Calculations on the Ti-Ni-Pt compound TiNiPt₃ (Cm, monoclinic) with PBEsol yield a DOS within ~0.4 eV of E_F of 1.179 states/eV per atom, a Voigt–Reuss–Hill shear modulus of 86.86 GPa, an aggregate Young's modulus Y (VRH) of 233.4 GPa, a maximum zone-centre phonon frequency ω_max of the modelled cell of 225.1 cm-1, an energy relative to the composition-weighted average of TiNi₄ and TiPt₄ in their I4/m forms of -37.28 meV per atom and a ν_VRH of 0.344. With SG4, we obtain for the Ti-Ni-In-Ga compound Ti₃Ni₃In₂Ga (Amm2, orthorhombic) a DOS within ~0.4 eV of E_F of 0.693 states/eV per atom and an energy relative to the composition-weighted average of TiNiGa and TiNiIn in their P6̄2m forms of -0.904 meV per atom. With r²SCAN, we obtain for ordered In₂.₅Ga₀.₅S₄ (I4̄, tetragonal) (P = 2 GPa) a DOS within ~0.4 eV of E_F of 0.232 states/eV per atom. With LDA, we obtain for Ti₂Zr₃S₄Se₆ (P3m1, trigonal) a DOS within ~0.4 eV of E_F of 0.324 states/eV per atom. Calculations on ordered W₀.₅Mo₀.₅Pt₂ (P4/mmm, tetragonal) with LDA yield a DOS within ~0.4 eV of E_F of 0.709 states/eV per atom. Calculations on ScCo2BSi (Fmm2) with WC yield a DOS within ~0.4 eV of E_F of 0.472 states/eV per atom. With r²SCAN, we obtain for the Al-Ru compound AlRu (P2₁/m, monoclinic) (keeping the AlCu lattice) (remark: doubtful: a control may not isolate what it is meant to, or may not be quite as described) a DOS within ~0.4 eV of E_F of 0.706 states/eV per atom, a direction-averaged Drude plasma frequency of 5.081 eV and a ρ × λ (directional average) of 8.560 10⁻¹⁶ Ω m². With HSE06, we obtain for Ti₄Mo₄C₃N (I4mm, tetragonal) a DOS within ~0.4 eV of E_F of 0.247 states/eV per atom. Calculations on the Pd-Pt-Cu compound Pd₅PtCu₂ (I4/mmm, tetragonal) with r²SCAN+SOC yield a DOS within ~0.4 eV of E_F of 1.168 states/eV per atom and an energy relative to the composition-weighted average of Pt₃Cu and Pd₃Cu in their P4/mmm forms of -9.679 meV per atom. Calculations on Zr3Pt6Fe2Co (C2/m) with BEEF-vdW yield a DOS within ~0.4 eV of E_F of 0.613 states/eV per atom, a spin polarization near E_F of -80.61 % and a largest local magnetic moment (spin contribution) of 2.302 Bohr magnetons. Calculations on the Fe-Mo-Al compound FeMoAl (P3̄m1, trigonal) with GAM (remark: not the ground state) yield a DOS within ~0.4 eV of E_F of 0.750 states/eV per atom, a spin polarization near E_F of 7.31 %, a maximum zone-centre phonon frequency ω_max of the modelled cell of 388.0 cm-1, a largest local magnetic moment (spin contribution) of 2.478 Bohr magnetons and an energy relative to the composition-weighted average of Fe₂Al and Mo₂Al in their P3̄m1 forms of 156.7 meV per atom. With r²SCAN, we obtain for the hafnium titanium niobium nitride HfTi₄NbN₆ (P4/mmm, tetragonal) a DOS within ~0.4 eV of E_F of 0.419 states/eV per atom. Calculations on the silver indium nickel antimonide AgIn₂NiSb₂ (F222, orthorhombic) with BEEF-vdW yield a DOS within ~0.4 eV of E_F of 0.509 states/eV per atom. Calculations on SrPtGeSi₂ (Fmm2, orthorhombic) with TPSS yield a DOS within ~0.4 eV of E_F of 0.307 states/eV per atom. Calculations on the magnesium zinc telluride MgZn₅Te₆ (P3̄1m, trigonal) with OFR2 yield a DOS within ~0.4 eV of E_F of 0.324 states/eV per atom. With r²SCAN+D3(BJ), we obtain for ordered SnS₁.₂₅Te₀.₇₅ (P3m1, trigonal) a DOS within ~0.4 eV of E_F of 0.234 states/eV per atom, a Voigt–Reuss–Hill shear modulus of 15.74 GPa, an aggregate Young's modulus Y (VRH) of 40.37 GPa, an elastic tensor component C11 of 91.20 GPa, an elastic tensor component C12 of 38.66 GPa and an elastic tensor component C13 of 11.73 GPa. With BEEF-vdW, we obtain for the Zr-Ti-Ag-Cu compound ZrTi₃Ag₂Cu₂ (I4mm, tetragonal) a DOS within ~0.4 eV of E_F of 0.680 states/eV per atom and an energy relative to the composition-weighted average of Ti₂AgCu and Zr₂AgCu in their P4mm forms of 15.77 meV per atom. Calculations on La₃Te₂O (C2/m, monoclinic) with HSE06 yield a DOS within ~0.4 eV of E_F of 0.369 states/eV per atom. Calculations on the V-Zn-Al-Ga compound V₃Zn₆AlGa₂ (C2/m, monoclinic) with HSE06 yield a DOS within ~0.4 eV of E_F of 0.237 states/eV per atom, a maximum zone-centre phonon frequency ω_max of the modelled cell of 340.9 cm-1 and an energy relative to the composition-weighted average of VZn₂Ga and VZn₂Al in their P4/mmm forms of 1.070 meV per atom. Calculations on ZrAgGa (Amm2) with r²SCAN yield a DOS within ~0.4 eV of E_F of 0.573 states/eV per atom, a direction-averaged Drude plasma frequency of 4.032 eV and a ρ × λ (directional average) of 14.41 10⁻¹⁶ Ω m². Calculations on the titanium niobium vanadium silicide Ti₄NbV₃Si₄ (I4̄2m, tetragonal) with BEEF-vdW yield a DOS within ~0.4 eV of E_F of 0.642 states/eV per atom. With r²SCAN+SOC, we obtain for the yttrium hafnium nitride Y₂HfN₃ (C2/m, monoclinic) a DOS within ~0.4 eV of E_F of 0.177 states/eV per atom. With r²SCAN+SOC, we obtain for the lutetium scandium hafnium germanide LuScHf₂Ge₈ (Cm, monoclinic) a DOS within ~0.4 eV of E_F of 0.274 states/eV per atom. With HSE12+SOC, we obtain for BaSr₂ZrAl₂O₉ (P3̄m1, trigonal) (+1% (0001) biaxial strain) a DOS within ~0.4 eV of E_F of 0.350 states/eV per atom, an energy relative to the unstrained structure of 2.345 meV per atom and an average in-plane stress (tensile positive) of 3.097 GPa. Calculations on the Hf-Fe-Ni compound Hf₈Fe₃Ni (P422, tetragonal) with HSEsol yield a DOS within ~0.4 eV of E_F of 0.576 states/eV per atom. With PBEsol, we obtain for Ti₃C₂Ge MAX phase (+0.8% (0001) biaxial strain) a DOS within ~0.4 eV of E_F of 0.315 states/eV per atom, an energy relative to the unstrained structure of 1.932 meV per atom and an average in-plane stress (tensile positive) of 3.268 GPa. Calculations on Ba₂Ti₃MnAs₄O₂ (Fmmm, orthorhombic) with PBEsol yield a DOS within ~0.4 eV of E_F of 0.530 states/eV per atom, a spin polarization near E_F of -7.63 %, a Voigt–Reuss–Hill shear modulus of 41.78 GPa, an aggregate Young's modulus Y (VRH) of 106.3 GPa, a maximum zone-centre phonon frequency ω_max of the modelled cell of 563.9 cm-1 and a largest local magnetic moment (spin contribution) of 2.794 Bohr magnetons. Calculations on the Hf-Al-Pb compound Hf₄AlPb (I422, tetragonal) with LDA yield a DOS within ~0.4 eV of E_F of 0.715 states/eV per atom. With LAK, we obtain for Hf₂ZrTi₃Nb₃Ga₃ (Cmm2, orthorhombic) a DOS within ~0.4 eV of E_F of 0.993 states/eV per atom. Calculations on In3S2 (C2/m) with N12 yield a DOS within ~0.4 eV of E_F of 0.196 states/eV per atom. With HSE06, we obtain for the barium phosphide Ba₂P (I4/mmm, tetragonal) (remark: doubtful) a DOS within ~0.4 eV of E_F of 0.372 states/eV per atom. With HSE06, we obtain for the zirconium titanium vanadium carbide Zr₃TiV₂C₆ (P3m1, trigonal) (keeping the Ta₃TiV₂C₆ lattice) a DOS within ~0.4 eV of E_F of 0.217 states/eV per atom.